Within r2SCAN, a Sc atom occupying a vanadium lattice site (Sc(V)) in NV (P-6m2) (remark: not checked against measurements) is found to have a heat of solution of scandium (references: bulk Sc and bulk V) of 1.14 eV.
Randomly placed Co atoms on Cu sites in CuAl2 (I4/mcm) (2.9 per 100 lattice sites, or 9% of the Cu sites) was studied in r2SCAN on PBEsol geometries, where its rough proportion of the projected density of states (PDOS) at the Fermi energy due to copper equals 44 %, its rough proportion of the projected density of states (PDOS) at the Fermi energy due to aluminum equals 39 % and its rough proportion of the projected density of states (PDOS) at the Fermi energy due to cobalt equals 17 %.
Within r2SCAN+rVV10, the band of the Zn-O stretch of O bonded to Hf and Zn (the higher in wavenumber of 2 such; one mode per cell) at the reacting site after the step Hf-O-H* + ZnEt2 → Hf-O-ZnEt* + C2H6 (earlier: HfCl4 binds at O-H and loses Cl as HCl, then H2O replaces the grafted group's Cl with OH, releasing HCl (three times)) on α-cristobalite SiO2(101) with 4.9 single silanols per nm² (1.6 nm² cell) (remark: not checked against measurements; the product may have lower forms; less sure, as it couples to atoms that were held) is found to have an infrared band strength per cell for out-of-plane polarisation of 14 km/mol.
Within r2SCAN with a full core hole, an O atom (of a hydroxyl; neighbours Ga at 1.89 Å (which has 4 O), Ga at 1.94 Å (4 O); H at 0.968 Å; 0.97 Å from the defect) at interstitial H (charge +1; as a hydroxyl; nearest metals Ga at 2.5 Å, Ga at 2.6 Å, Ga at 3.1 Å, Ga at 3.4 Å and Ga at 3.5 Å) in gallium zinc oxide (amorphous, 5 Ga per 1 Zn) (1 eV broadening applied, energy calibrant: measured ZnO peak) (remark: such values missed their lab check; a learned potential made the glass) is found to have a leading-edge position of the O K-edge XAS at σ_abs = 0.25 Mb of 534.65 eV, a center of mass of the O K-edge XAS spectrum between 528 and 548 eV of 539.49 eV, an O K-edge NEXAFS peak position (1st of 4) of 536.4 eV, a position of the 2nd of 4 oxygen K-edge absorption peaks of 539.4 eV, an O K-edge absorption peak energy (3rd of 4 peaks) of 543.6 eV and a photon energy of the 4th of 4 absorption maxima at the oxygen K edge of 546.0 eV.